Relaxed structures from a DFT study of Sn on Zn's site at the threading screw (c-type) dislocation in ZnO (P63mc)

They can include metastable forms and reference structures, such as a clean host or a free molecule. Learned potentials proposed many of the starting structures, and made any amorphous part.

The defect in the dipole's cell (O336SnZn335, charge +1, net moment 0.8 μB), relaxed in r2SCAN:
672
Lattice="17.7143 -19.567 2.6031 20.9673 19.567 -2.603 0 0 10.4225" pbc="T T T"
O 27.636 12.13 -1.482
O 18.02 12.124 -1.379
O 21.216 12.129 -1.254
O 24.432 12.128 -1.288
O 16.4 14.9 -1.334
Zn 14.753 10.228 -1.071
O 22.819 14.949 -1.087
O 19.591 14.961 -1.132
Zn 16.402 7.475 -0.864
Zn 27.688 10.255 -0.899
Zn 26.089 7.438 -0.762
Zn 17.997 10.243 -0.788
Zn 16.349 12.993 -0.834
O 21.214 17.756 -0.802
Zn 19.616 7.441 -0.672
Zn 21.224 10.244 -0.67
Zn 24.46 10.245 -0.707
Zn 26.075 13.046 -0.696
Zn 18.003 4.65 -0.592
Zn 22.857 7.442 -0.639
Zn 19.594 13.047 -0.627
Zn 22.834 13.04 -0.583
Zn 24.5 4.639 -0.53
Zn 21.246 4.654 -0.486
Zn 17.946 15.812 -0.485
Zn 21.205 15.825 -0.377
Zn 19.635 1.879 -0.251
Zn 22.879 1.872 -0.238
O 35.649 1.898 -0.212
O 5.121 4.642 -0.11
Zn 1.873 0.899 0.117
Zn 5.11 0.888 0.102
O 32.327 1.899 0.142
O 8.303 4.76 0.08
Zn 14.592 -0.883 0.17
Zn 27.597 -0.869 0.193
Zn 8.31 0.843 0.189
Zn 37.309 0.894 0.182
O 9.771 2.115 0.168
O 34.049 4.677 0.293
Zn 34.001 0.948 0.365
O 9.995 7.439 0.406
Zn 16.342 -3.655 0.508
Zn 26.038 -3.683 0.513
Zn 6.725 3.658 0.5
O 11.598 10.236 0.548
O 11.652 4.633 0.592
O 30.977 -4.655 0.682
Zn 30.828 -1.499 0.728
Zn 11.545 1.538 0.744
O 30.828 4.666 0.779
Zn 8.281 6.564 0.847
O 13.222 7.454 0.773
Zn 27.591 -6.607 0.92
Zn 29.144 -3.964 0.918
Zn 13.122 -3.573 0.852
Zn 9.831 3.912 0.919
O 29.247 7.458 0.949
O 14.811 10.275 0.91
Zn 32.505 3.627 1.01
O 8.266 -4.606 1.09
O 13.451 1.989 1.068
O 14.845 4.692 1.124
O 16.435 7.472 1.115
O 27.623 10.249 1.079
O 16.352 13.169 1.142
Zn 11.557 -6.479 1.245
O 32.74 -1.956 1.213
O 9.949 -1.707 1.199
O 27.66 4.606 1.228
Zn 11.545 6.511 1.205
O 26.039 7.434 1.217
O 18.009 10.31 1.191
Zn 30.858 -6.542 1.305
O 22.834 7.444 1.342
O 19.618 7.451 1.307
O 21.212 10.278 1.309
O 24.423 10.27 1.272
O 26.018 13.092 1.285
Zn 9.943 -9.3 1.398
O 5.081 -4.614 1.41
O 29.332 1.705 1.396
O 18.007 4.613 1.388
Zn 30.929 6.531 1.394
Zn 13.142 9.322 1.374
O 19.584 13.123 1.351
O 22.802 13.089 1.394
Zn 9.961 -3.683 1.507
O 21.228 4.622 1.495
O 24.458 4.614 1.456
O 17.912 15.945 1.488
Zn 8.336 -6.5 1.619
O 6.701 -1.811 1.581
O 16.363 1.77 1.647
O 26.05 1.814 1.638
Zn 29.351 3.706 1.638
Zn 13.158 3.822 1.643
Zn 14.764 6.58 1.643
Zn 29.299 9.334 1.558
Zn 14.72 12.127 1.555
O 21.165 15.893 1.601
Zn 32.426 -3.79 1.745
O 19.598 1.809 1.731
O 22.833 1.814 1.744
Zn 27.702 6.521 1.733
Zn 16.367 9.346 1.701
O 3.485 -1.813 1.752
O 35.709 -1.793 1.811
Zn 26.057 9.312 1.815
Zn 27.65 12.091 1.758
Zn 17.932 12.168 1.843
Zn 16.218 15.012 1.839
Zn 17.981 6.519 1.895
Zn 19.583 9.334 1.892
Zn 22.823 9.327 1.934
Zn 24.432 12.124 1.942
Zn 6.743 -3.741 2.007
Zn 16.348 3.721 1.981
Zn 21.216 6.529 2.006
Zn 24.457 6.522 1.963
Zn 21.18 12.133 1.975
O 17.92 -0.991 2.067
O 21.182 -0.978 2.054
O 24.41 -0.986 2.079
O 1.87 0.976 2.099
O 5.13 0.98 2.09
Zn 26.097 3.74 2.08
Zn 19.516 14.944 2.108
Zn 22.796 14.913 2.141
Zn 3.489 -3.739 2.183
O 14.557 -1.049 2.205
O 27.539 -1.006 2.182
O 8.358 1.012 2.191
O 37.301 0.982 2.165
Zn 19.595 3.735 2.167
Zn 22.842 3.736 2.189
O 19.569 -3.753 2.347
Zn 8.256 -0.926 2.273
Zn 11.056 -0.636 2.254
Zn 27.6 0.926 2.321
Zn 14.643 0.957 2.271
O 19.582 -14.917 2.449
O 22.815 -3.76 2.362
Zn 5.118 -0.96 2.448
Zn 34.003 -0.988 2.387
Zn 17.968 0.948 2.439
Zn 24.44 0.948 2.449
O 34.005 1.006 2.371
Zn 21.152 17.694 2.404
O 21.198 -6.535 2.537
O 26.054 -3.774 2.509
O 16.317 -3.75 2.487
Zn 1.884 -0.953 2.51
Zn 21.208 0.95 2.47
O 6.75 3.75 2.49
O 16.325 -14.902 2.56
O 17.964 -12.125 2.637
O 21.207 -12.127 2.598
O 19.585 -9.327 2.631
O 24.444 -6.555 2.632
O 17.962 -6.526 2.599
O 30.622 -1.183 2.604
Zn 37.332 -0.949 2.556
Zn 30.395 0.728 2.557
O 24.422 -12.099 2.712
O 22.815 -9.322 2.658
O 11.555 1.122 2.693
O 14.724 -12.098 2.839
O 26.066 -9.365 2.844
O 16.352 -9.329 2.756
O 14.72 -6.562 2.81
O 13.071 -3.79 2.84
Zn 16.287 -1.803 2.837
Zn 19.552 -1.832 2.782
Zn 22.779 -1.841 2.799
Zn 3.505 1.826 2.817
O 8.348 6.557 2.823
O 27.659 -6.608 2.897
O 29.219 -3.925 2.882
Zn 25.933 -1.856 2.937
Zn 6.721 1.82 2.915
O 9.955 3.844 2.871
Zn 17.974 -15.88 3.036
Zn 21.205 -15.892 3.001
O 13.101 -9.303 3.028
Zn 21.182 -4.634 3.044
Zn 35.72 1.814 2.979
O 32.429 3.715 3.006
O 9.987 9.302 3.002
Zn 24.393 -4.654 3.12
Zn 17.965 -4.619 3.107
Zn 28.902 -2.034 3.078
Zn 5.102 4.627 3.112
Zn 14.757 -15.871 3.243
Zn 19.594 -13.084 3.188
Zn 22.806 -13.094 3.227
O 11.476 -12.095 3.16
Zn 19.587 -7.445 3.216
Zn 22.792 -7.445 3.239
O 11.482 -6.496 3.225
Zn 9.825 1.914 3.218
O 11.607 6.486 3.188
Zn 16.374 -13.068 3.307
Zn 17.991 -10.267 3.302
Zn 21.196 -10.27 3.257
Zn 16.387 -7.448 3.346
O 30.917 -6.506 3.288
Zn 14.768 -4.662 3.309
Zn 24.39 -10.254 3.374
O 9.877 -9.298 3.376
Zn 25.983 -7.497 3.426
Zn 27.518 -4.736 3.426
Zn 13.188 -1.927 3.4
Zn 8.257 4.672 3.386
Zn 34.131 4.67 3.438
O 30.859 6.501 3.377
O 13.211 9.28 3.353
Zn 14.771 -10.235 3.498
O 9.75 -3.834 3.476
O 29.245 9.316 3.538
O 14.818 12.094 3.528
Zn 13.156 -13.036 3.573
Zn 27.64 -10.262 3.627
Zn 13.161 -7.43 3.649
O 8.235 -6.542 3.599
Zn 32.691 1.88 3.566
O 13.156 3.584 3.611
O 29.227 3.739 3.636
O 14.802 6.454 3.617
Zn 9.928 7.43 3.625
Zn 29.235 -7.463 3.732
O 27.637 6.524 3.717
O 16.418 9.28 3.677
O 27.62 12.11 3.736
Zn 11.553 -10.235 3.814
Zn 11.535 -4.607 3.813
O 32.32 -3.418 3.751
Zn 11.484 4.63 3.847
O 26.025 9.309 3.794
Zn 11.538 10.232 3.786
O 18.003 12.127 3.819
O 16.387 14.967 3.803
Zn 30.733 -4.675 3.916
O 18.018 6.461 3.873
O 24.446 6.462 3.946
O 19.618 9.295 3.869
O 22.828 9.298 3.913
O 24.427 12.136 3.922
Zn 9.941 -7.436 4.017
O 6.654 -3.649 3.997
O 11.334 -1.381 3.963
O 16.393 3.644 3.959
Zn 30.961 4.643 3.987
O 21.232 6.478 3.985
Zn 13.13 7.424 4.022
O 21.209 12.128 3.956
O 26.091 3.62 4.075
O 19.619 3.673 4.145
Zn 14.753 10.223 4.144
O 22.821 14.949 4.122
O 19.577 14.959 4.091
O 3.432 -3.676 4.163
O 22.849 3.666 4.17
Zn 29.318 7.461 4.166
Zn 9.543 -2.138 4.346
O 8.159 -0.794 4.254
O 31.132 0.595 4.333
O 27.607 0.749 4.321
O 14.635 0.84 4.27
Zn 12.799 1.725 4.326
Zn 14.706 4.604 4.316
Zn 16.363 7.423 4.343
Zn 27.681 10.235 4.32
Zn 16.343 13.056 4.331
Zn 8.257 -4.754 4.374
Sn 31.662 -1.501 4.449
O 5.034 -0.881 4.427
O 33.745 -0.857 4.421
O 17.958 0.889 4.416
O 24.433 0.852 4.435
Zn 17.976 10.243 4.409
O 21.239 17.745 4.384
O 1.809 -0.894 4.488
O 37.204 -0.888 4.529
O 21.212 0.887 4.45
Zn 27.669 4.75 4.473
Zn 19.597 7.438 4.533
Zn 26.062 7.467 4.456
Zn 21.212 10.242 4.538
Zn 24.446 10.256 4.504
Zn 26.07 13.054 4.515
Zn 5.079 -4.651 4.636
Zn 28.822 2.169 4.552
Zn 17.96 4.634 4.621
Zn 22.844 7.441 4.573
Zn 19.579 13.04 4.577
Zn 22.826 13.041 4.626
Zn 21.224 4.65 4.723
Zn 24.478 4.636 4.68
Zn 17.925 15.816 4.716
O 16.357 -1.872 4.826
O 19.608 -1.876 4.763
O 22.878 -1.888 4.781
O 3.504 1.868 4.798
Zn 16.261 1.854 4.78
Zn 21.204 15.817 4.824
Zn 6.659 -1.872 4.904
O 26.203 -1.89 4.914
Zn 35.497 -1.829 4.894
Zn 26.023 1.83 4.948
O 6.805 1.857 4.899
O 17.958 -15.811 5.017
O 21.211 -15.82 4.981
O 21.221 -4.654 5.023
O 29.589 -1.976 5.016
Zn 3.445 -1.881 4.987
Zn 19.573 1.871 4.954
Zn 22.823 1.866 4.981
O 35.647 1.867 4.974
O 24.491 -4.663 5.104
O 17.966 -4.645 5.086
O 10.134 1.873 5.149
O 5.148 4.635 5.094
O 14.712 -15.818 5.222
O 19.592 -13.037 5.167
O 22.831 -13.036 5.207
O 21.212 -10.24 5.236
O 19.592 -7.443 5.195
O 22.839 -7.44 5.218
O 16.342 -13.029 5.286
O 17.979 -10.253 5.279
O 16.375 -7.476 5.323
O 14.785 -4.76 5.289
Zn 17.988 -0.889 5.291
Zn 21.234 -0.907 5.286
Zn 24.501 -0.922 5.327
Zn 1.88 0.898 5.327
Zn 5.141 0.889 5.318
O 24.447 -10.235 5.35
O 26.083 -7.466 5.401
O 27.754 -4.673 5.396
O 13.322 -2.111 5.373
Zn 27.882 -0.945 5.417
Zn 14.786 -0.843 5.39
Zn 8.482 0.882 5.395
Zn 37.313 0.896 5.395
O 8.408 4.641 5.355
O 34.146 4.818 5.413
Zn 17.982 -17.729 5.456
O 13.104 -13.005 5.547
O 14.725 -10.224 5.476
O 32.654 2.242 5.52
O 13.094 -7.441 5.631
Zn 19.601 -3.678 5.582
Zn 22.837 -3.697 5.593
Zn 34.075 0.882 5.581
O 10.008 7.431 5.604
Zn 19.599 -14.936 5.681
O 29.333 -7.482 5.711
Zn 16.365 -3.657 5.7
Zn 6.743 3.657 5.73
Zn 16.378 -14.928 5.798
Zn 21.205 -12.119 5.831
O 11.491 -10.243 5.795
Zn 17.993 -6.475 5.825
Zn 21.208 -6.484 5.773
O 11.438 -4.629 5.81
Zn 26.07 -3.697 5.752
O 11.639 4.631 5.819
O 11.602 10.232 5.765
Zn 17.996 -12.127 5.872
Zn 19.6 -9.298 5.864
Zn 22.807 -9.294 5.897
Zn 24.434 -6.493 5.872
O 30.972 -4.706 5.882
Zn 24.399 -12.107 5.96
Zn 16.4 -9.321 5.991
O 9.869 -7.447 6
Zn 11.546 -1.531 5.954
O 30.805 4.683 5.974
Zn 8.334 6.483 6.042
O 13.209 7.429 5.998
Zn 14.782 -12.101 6.057
Zn 26.035 -9.325 6.078
Zn 14.809 -6.562 6.063
Zn 27.657 -6.524 6.115
Zn 13.26 -3.907 6.128
Zn 29.305 -3.665 6.116
Zn 30.96 1.582 6.148
Zn 9.961 3.578 6.064
O 29.23 7.488 6.146
O 14.814 10.239 6.121
Zn 13.164 -9.305 6.257
O 8.245 -4.685 6.348
O 9.639 -1.985 6.287
Zn 32.64 4.019 6.316
O 14.825 4.606 6.289
O 16.421 7.431 6.319
O 27.637 10.293 6.298
O 16.443 13.025 6.313
Zn 11.568 -12.106 6.403
Zn 11.547 -6.506 6.428
O 32.112 -1.791 6.417
O 13.145 1.712 6.395
O 29.076 1.99 6.418
O 27.644 4.68 6.448
Zn 11.528 6.483 6.443
O 26.033 7.464 6.434
O 18.03 10.24 6.389
O 19.63 7.426 6.514
O 21.229 10.261 6.518
O 24.431 10.279 6.483
O 26.041 13.108 6.494
Zn 9.949 -9.312 6.605
Zn 30.845 -6.544 6.559
O 5.08 -4.606 6.615
O 18.012 4.609 6.605
Zn 30.91 6.572 6.588
O 22.844 7.434 6.553
Zn 13.142 9.3 6.583
O 19.62 13.084 6.559
O 22.827 13.086 6.605
Zn 13.128 3.688 6.706
O 21.245 4.609 6.704
O 24.475 4.599 6.659
Zn 14.754 12.096 6.74
O 18.011 15.921 6.707
Zn 32.406 -3.717 6.841
O 16.395 1.809 6.777
Zn 14.751 6.501 6.816
Zn 29.305 9.358 6.771
O 21.226 15.891 6.804
Zn 8.326 -6.573 6.868
Zn 9.935 -3.816 6.862
O 6.728 -1.767 6.875
O 35.723 -1.805 6.888
O 19.619 1.807 6.936
O 26.128 1.754 6.918
Zn 16.37 9.306 6.902
O 3.495 -1.809 6.967
O 22.871 1.798 6.962
Zn 29.325 3.856 7.028
Zn 27.693 6.58 6.986
Zn 26.072 9.344 7.032
Zn 17.983 6.516 7.103
Zn 19.609 9.302 7.104
Zn 22.843 9.316 7.144
Zn 18.001 12.076 7.062
Zn 16.427 14.794 7.107
Zn 6.742 -3.719 7.207
Zn 16.349 3.739 7.202
Zn 21.229 6.515 7.217
Zn 24.469 6.511 7.174
Zn 21.221 12.111 7.188
Zn 24.462 12.132 7.154
O 17.97 -0.982 7.278
O 21.241 -0.982 7.267
O 24.524 -1.002 7.302
O 1.875 0.977 7.31
O 5.153 0.992 7.302
Zn 26.118 3.714 7.279
Zn 19.609 14.899 7.309
O 17.946 -17.693 7.44
Zn 3.49 -3.737 7.397
O 27.921 -1.071 7.418
O 14.741 -1.009 7.39
O 8.519 1.049 7.43
O 37.285 0.981 7.387
Zn 19.606 3.732 7.371
Zn 22.86 3.726 7.403
Zn 22.849 14.907 7.354
Zn 8.453 -0.957 7.497
Zn 12.031 0.651 7.455
Zn 14.838 0.929 7.472
O 22.857 -3.764 7.571
O 19.602 -3.748 7.561
Zn 27.812 0.931 7.581
Zn 17.985 0.959 7.635
O 34.064 1.067 7.567
Zn 21.273 17.676 7.642
O 19.596 -14.92 7.661
O 26.113 -3.775 7.725
O 16.344 -3.748 7.69
Zn 1.897 -0.953 7.721
Zn 37.396 -0.959 7.733
Zn 5.127 -0.947 7.672
Zn 31.504 -0.548 7.655
Zn 21.231 0.947 7.681
Zn 24.485 0.936 7.686
O 6.762 3.749 7.709
O 16.342 -14.906 7.777
O 17.98 -12.124 7.85
O 21.225 -12.132 7.81
O 19.599 -9.328 7.843
O 17.98 -6.525 7.805
O 21.218 -6.537 7.751
O 24.464 -6.544 7.849
O 24.465 -12.138 7.934
O 22.837 -9.332 7.873
O 11.544 -1.111 7.896
Zn 34.555 -0.734 7.854
O 14.765 -12.049 8.034
O 16.373 -9.312 7.967
O 14.745 -6.55 8.04
Zn 19.604 -1.825 7.994
Zn 22.859 -1.842 7.999
Zn 3.519 1.829 8.021
O 8.361 6.561 8.017
O 26.079 -9.36 8.053
O 27.7 -6.594 8.087
O 13.138 -3.838 8.08
O 29.359 -3.823 8.094
Zn 16.379 -1.817 8.11
Zn 26.145 -1.834 8.06
O 30.938 1.174 8.104
Zn 6.792 1.803 8.064
O 10.012 3.792 8.051
Zn 17.987 -15.881 8.249
Zn 21.222 -15.891 8.21
O 13.107 -9.291 8.236
Zn 35.768 1.917 8.238
O 9.982 9.3 8.214
Zn 17.997 -4.62 8.307
Zn 21.218 -4.632 8.254
Zn 24.445 -4.638 8.346
O 32.505 3.903 8.258
Zn 5.113 4.615 8.333
Zn 14.749 -15.871 8.405
Zn 19.607 -13.085 8.4
Zn 22.824 -13.101 8.441
O 11.487 -12.076 8.384
Zn 19.605 -7.445 8.426
Zn 22.817 -7.449 8.45
O 11.484 -6.478 8.411
Zn 13.271 -1.906 8.416
O 11.604 6.497 8.423
Zn 16.383 -13.065 8.511
Zn 18.003 -10.267 8.515
Zn 21.211 -10.272 8.469
O 30.93 -6.518 8.538
Zn 8.314 4.662 8.523
Zn 24.417 -10.278 8.578
O 9.88 -9.27 8.586
Zn 26.022 -7.479 8.619
Zn 16.414 -7.441 8.572
Zn 14.837 -4.662 8.594
Zn 27.645 -4.697 8.565
Zn 29.258 -1.964 8.641
Zn 9.894 1.929 8.614
O 30.846 6.525 8.566
O 13.21 9.296 8.562
Zn 14.789 -10.2 8.713
Zn 32.635 2.004 8.65
O 13.333 3.837 8.676
Zn 34.216 4.734 8.749
O 29.243 9.315 8.749
O 14.825 12.097 8.722
Zn 13.211 -12.943 8.8
Zn 27.644 -10.275 8.836
Zn 13.165 -7.416 8.849
O 8.29 -6.446 8.842
O 32.667 -3.814 8.798
O 9.94 -3.574 8.831
O 14.85 6.543 8.796
Zn 9.924 7.429 8.846
O 16.433 9.317 8.882
Zn 11.555 -10.208 9.029
Zn 29.245 -7.463 8.957
O 29.318 3.596 8.985
Zn 11.55 4.609 9.017
O 27.666 6.46 8.962
O 26.041 9.295 9.01
Zn 11.533 10.228 8.992
Zn 11.611 -4.621 9.064
Zn 30.893 -4.637 9.107
O 18.033 6.475 9.085
O 19.63 9.296 9.084
O 22.835 9.299 9.124
O 6.703 -3.641 9.185
O 31.113 -1.426 9.248
O 11.748 1.384 9.169
O 16.427 3.649 9.192
Zn 30.968 4.686 9.231
O 21.243 6.48 9.196
O 24.453 6.465 9.152
Zn 13.144 7.437 9.213
Zn 9.963 -7.413 9.251
O 26.09 3.646 9.257
O 3.479 -3.675 9.376
O 19.645 3.675 9.351
O 22.865 3.673 9.381
Zn 29.314 7.463 9.395
Zn 8.394 -4.596 9.54
O 8.47 -0.839 9.495
O 14.92 0.795 9.453
Zn 13.539 2.142 9.547
Zn 6.731 -7.417 9.567
Zn 10.316 -1.717 9.55
O 5.144 -0.89 9.648
O 27.848 0.842 9.575
O 18.044 0.88 9.614
Zn 14.828 4.756 9.571
Zn 32.927 -2.143 9.694
O 1.897 -0.894 9.699
O 37.373 -0.884 9.709
O 34.298 -0.774 9.729
O 21.259 0.891 9.659
O 24.511 0.884 9.662
Zn 29.663 1.739 9.69
Zn 27.75 4.621 9.669
Zn 5.14 -4.634 9.849
Zn 6.844 -1.852 10.007
O 19.564 -1.873 9.975
O 22.818 -1.888 9.978
O 26.047 -1.901 10.039
O 3.489 1.873 10.003
O 16.269 -1.857 10.094
O 6.736 1.872 10.052
Zn 16.424 1.871 10.097
Zn 26.184 1.854 10.066
O 17.965 -15.812 10.23
O 21.217 -15.817 10.189
O 21.194 -4.653 10.233
Zn 3.537 -1.879 10.193
O 24.447 -4.668 10.325
O 17.931 -4.637 10.29
O 12.934 -1.872 10.348
Zn 35.825 -1.922 10.283
O 14.721 -15.759 10.398
O 19.588 -13.033 10.378
O 22.826 -13.048 10.419
O 21.201 -10.243 10.446
O 19.572 -7.436 10.405
O 22.817 -7.447 10.427
O 16.348 -13.006 10.492
O 17.964 -10.23 10.493
O 16.333 -7.426 10.547
O 27.609 -4.808 10.54
Zn 17.937 -0.89 10.506
Zn 21.192 -0.902 10.493
Zn 24.423 -0.905 10.514
O 24.429 -10.256 10.552
O 26.035 -7.516 10.596
O 14.673 -4.638 10.563
O 29.049 -2.153 10.603
Zn 17.989 -17.73 10.668
O 14.724 -10.199 10.69
O 13.129 -12.967 10.775
O 13.077 -7.427 10.828
Zn 19.576 -3.677 10.79
Zn 22.808 -3.689 10.803
Zn 19.607 -14.934 10.893
O 29.316 -7.474 10.939
Zn 16.399 -14.901 11
Zn 21.207 -12.122 11.041
O 11.487 -10.225 11.006
Zn 17.979 -6.463 11.043
Zn 21.194 -6.482 10.981
O 11.444 -4.63 11.036
Zn 18.001 -12.107 11.082
Zn 19.595 -9.292 11.075
Zn 22.801 -9.301 11.102
Zn 24.416 -6.5 11.071
Zn 24.404 -12.129 11.157
Zn 16.39 -9.28 11.204
O 9.877 -7.431 11.226
Zn 14.806 -12.065 11.286
Zn 26.012 -9.36 11.287
Zn 14.752 -6.476 11.259
Zn 13.159 -9.282 11.471
Zn 11.56 -12.091 11.603
O 17.946 -17.689 12.647
